{"formula": "orthorhombic In₃NaS₅", "sg": "#55", "xc": "DFT-HSE06", "calculated smallest valence-to-conduction band separation at the same k-point [eV]": 2.26, "calculated band gap with SOC [eV]": 2.21}
{"formula": "monoclinic MoHfO₄", "sg": "#12", "xc": "GW (G0W0 from r2SCAN)", "calculated smallest valence-to-conduction band separation at the same k-point [eV]": 1.08, "calculated band gap with SOC [eV]": 1.03, "quasiparticle renormalization factor Z at the VBM": 0.69, "quasiparticle weight at the conduction band minimum": 0.70}